Simulation summary

compound; symmetry; system; theory; remark; distance from the Zn atom to its nearest neighbour, F (charge +1) [Å]; displacement of the Zn atom from the lattice site (charge +1) [Å]
CaF2; Fm-3m; Zn on Ca's site; r²SCAN; this charge state isn't settled; 2.05; 0.32